First-principles data

With r2SCAN with half a core hole, we obtain for an O atom (neighbours Zn at 1.95 Å (which has 4 O), In at 2.01 Å (4 O), In at 2.09 Å (5 O)) in a-InGaZnO4 cooled at a rate of 3 × 10¹² K/s (sample 2, generated by quenching, no defect introduced, smeared by 1 eV, energy axis anchored to the peak position measured for ZnO) (remark: not checked against measurements; a learned potential made the glass) an O K-edge XANES peak height (absolute cross section, peak 1 of 3) of 1.15 Mb, a maximum cross-section σ_max of O K-edge absorption peak 2 of 3 of 0.77 Mb and a photoabsorption cross-section σ at the 3rd of 3 O K-edge peaks of 0.86 Mb.